The band of the Si-N stretch of NH2 bonded to Si (mixed with the motion of the slab's own bonds; one mode per cell) at the reacting site after the step N-H* + Hf(NMe2)4 → N-Hf(NMe2)3* + HNMe2 on β-Si3N4(0001) surface terminated with 6.0 NH2 and 6.0 NH per nm² (cell area 1.5 nm²) was studied in r²SCAN+rVV10 (remark: the product may have lower forms), where its mean length of the stretching bonds equals 1.712 Å, its Cartesian force constant between the bond's two atoms (along the bond) equals 21.7 eV/Å² and its share of the named motion in the band equals 52 %.

The band of the Mo-Cl stretch of Cl bonded to Mo (mixed with the skeletal bend at Mo bonded to Cl, two O and Si; one mode per cell) at the reacting site after the step Si-H* + MoO2Cl2 → Si-MoO2Cl* + HCl on Si(100)-(2×1), with one H on each dimer atom (1.2 nm² cell) was studied in rev-vdW-DF2 (remark: the product may have lower forms), where its mean length of the stretching bonds equals 2.266 Å.

Within r²SCAN+rVV10, the band of the antisymmetric Si-O stretch of O bonded to two Si (one mode per cell) at the reacting site before the step O-H* + O-SiCl3* → (O)2SiCl2* + HCl (earlier: SiCl4 binds at O-H and loses Cl as HCl) on amorphous SiO2 slab bearing 4.1 OH per square nanometer of surface (cell area 1.5 nm²) (remark: one small patch, and a learned potential made the glass) is found to have a mean length of the stretching bonds of 1.622 Å, a Cartesian force constant between the bond's two atoms (along the bond) of 25.6 eV/Å² and a share of the named motion in the band of 68 %.

Within GGA-PBEsol, the band of the O-H stretch of weakly hydrogen-bonded OH bonded to two Al (the higher in wavenumber of 2 such; 2 modes per cell) at the reacting site after the step O-H* + MoOCl4 → O-MoOCl3* + HCl on hydroxylated alpha-Al2O3 (0001) carrying 15.3 × 10¹⁴ bridging OH/cm² (cell area 1.4 nm²) (remark: the product may have lower forms) is found to have a mean length of the stretching bonds of 0.980 Å.

Within r²SCAN+rVV10, the band of the O-H stretch of OH bonded to two Hf (the 3rd highest in wavenumber of 3 such; one mode per cell) on amorphous HfO2 slab bearing 6.7 OH per square nanometer of surface (cell area 1.2 nm²) (remark: one small patch, and a learned potential made the glass) is found to have a mean length of the stretching bonds of 0.965 Å and a Cartesian force constant between the bond's two atoms (along the bond) of 47.7 eV/Å².